r2SCAN+rVV10 run on Ge2WO7 (C2, #5) finished: net spin moment = 0.00 Bohr magnetons per atom
r2SCAN+rVV10 run on SiO2 (Cmc2_1, #36) finished: net spin moment = 0.00 Bohr magnetons per atom
DFT-r2SCAN run on Cu2SiO4 (P2/c, #13) finished: net spin moment = 0.00 Bohr magnetons per atom
DFT-r2SCAN run on SrNiC (I4/mmm, #139) finished: net spin moment = 0.00 Bohr magnetons per atom
optB86b-vdW run on TlAuSe2 (P4/mbm, #127) finished: net spin moment = 0.00 Bohr magnetons per atom
LAK run on Rb3Na2SiP3 (Ibam, #72) finished: net spin moment = 0.00 Bohr magnetons per atom
DFT-r2SCAN run on Sc2Ag3 (I4/mmm, #139) finished: net spin moment = 0.00 Bohr magnetons per atom
DFT-r2SCAN run on ScNi3B (Pm-3m, #221) finished: net spin moment = 0.00 Bohr magnetons per atom
r2SCAN+rVV10 run on NaLiS (P4/nmm, #129) finished: net spin moment = 0.00 Bohr magnetons per atom
DFT-r2SCAN run on V4Zn2N (Fd-3m, #227) (remark: the magnetic order is undecided) finished: net spin moment = 0.09 Bohr magnetons per atom
r2SCAN+rVV10 run on ScCoNi3As4 (P3m1, #156) (remark: the magnetic order is undecided) finished: net spin moment = 0.00 Bohr magnetons per atom
r2SCAN+rVV10 run on InVTe3 (R-3m, #166) finished: net spin moment = 0.00 Bohr magnetons per atom
DFT-r2SCAN run on Y5B (Pmc2_1, #26) (remark: the magnetic order is undecided) finished: net spin moment = 0.51 Bohr magnetons per atom
r2SCAN+U run on CuMgFeO3 (P4/nmm) finished: net spin moment = 0.00 Bohr magnetons per atom
DFT-r2SCAN run on La3Rh2Pt (Pnma) finished: net spin moment = 0.00 Bohr magnetons per atom
r2SCAN+rVV10 run on LuNbO3 (Pbca, #61) finished: net spin moment = 0.00 Bohr magnetons per atom
DFT-r2SCAN run on TlAuS2 (Cmcm, #63) finished: net spin moment = 0.00 Bohr magnetons per atom
r2SCAN+rVV10 run on Mn2Sn (Fm-3m, #225) finished: net spin moment = 0.00 Bohr magnetons per atom; vs expt.: Mn2Sn (P63/mmc): saturation moment per atom 0.9 μB
DFT-r2SCAN run on Na2Zn2O3 (P4_12_12, #92) finished: net spin moment = 0.00 Bohr magnetons per atom
r2SCAN+U run on Fe3GaO6 (R3, #146) finished: net spin moment = 0.50 Bohr magnetons per atom
r2SCAN+rVV10 run on Ni2Au2Se5 (P21/m) (remark: the magnetic order is undecided) finished: net spin moment = 0.04 Bohr magnetons per atom
DFT-PBEsol run on Ti2CrAl5 (P4/mmm, #123) finished: net spin moment = 0.00 Bohr magnetons per atom
r2SCAN+U run on CuVF4 (Cmmm, #65) (remark: the magnetic order is undecided) finished: net spin moment = 0.33 Bohr magnetons per atom
DFT-r2SCAN run on BaAl2S4 (I422, #97) finished: net spin moment = 0.00 Bohr magnetons per atom